With RPBE, we obtain for the Σ3 (77-5)/(-1 -1 11)[1-10] asymmetric tilt grain boundary in fcc Rh (remark: the same calculation in r2SCAN missed its lab check) a GB energy of 1.112 J m⁻². Calculations on the asymmetric 48.2° grain boundary (5 -7 1)/(-1 -1 1) (Σ15) in fluorite NiSi2 with r²SCAN (remark: not checked against measurements) yield a GB energy of 0.95 J m⁻². With r²SCAN, we obtain for the Σ19 (331)[1-10] symmetric tilt grain boundary in bcc Ta (remark: this method missed its lab check; may depend on the cell's size) a GB energy of 1.347 J m⁻² and an excess volume per unit area of 0.12 Å. With GGA-PBEsol, we obtain for the Σ11 (332)[1-10] symmetric tilt grain boundary in bcc Mo (remark: the same calculation in r2SCAN missed its lab check) a GB energy of 1.866 J m⁻². With RPBE, we obtain for the (30-32) twin boundary of WC (WC structure) (remark: not checked against measurements) a GB energy of 3.246 J m⁻². Calculations on the asymmetric 44.4° grain boundary (1 -11 5)/(-1 -1 1) (Σ21) in fcc Al with GGA-PBEsol (remark: not checked against measurements; sensitive to the k-points) yield a GB energy of 0.57 J m⁻². With r²SCAN, we obtain for the symmetric tilt boundary on the (22-45) plane of hcp ruthenium, rotation axis [1-100] (remark: this method missed its lab check) a GB energy of 1.995 J m⁻² and an excess volume per unit area of 0.30 Å. With RPBE, we obtain for the Σ21 (541)[-111] symmetric tilt grain boundary in CsCl-type IrAl (remark: not checked against measurements) a GB energy of 1.088 J m⁻². With RPBE, we obtain for the CsCl-type NiAl Σ13 (431)[-111] symmetric tilt grain boundary (remark: not checked against measurements) a GB energy of 0.990 J m⁻². With GGA-PBEsol, we obtain for the Σ11 (113)[1-10] symmetric tilt grain boundary in fcc Au (remark: the same calculation in r2SCAN missed its lab check; sensitive to the k-points) a GB energy of 0.174 J m⁻². With RPBE, we obtain for the Σ65 (740)[001] symmetric tilt grain boundary in fcc Cu (remark: the same calculation in r2SCAN missed its lab check) a GB energy of 0.783 J m⁻². Calculations on the Σ35 (513)[11-2] symmetric tilt grain boundary in rock-salt HfN with RPBE (remark: not checked against measurements) yield a GB energy of 1.712 J m⁻².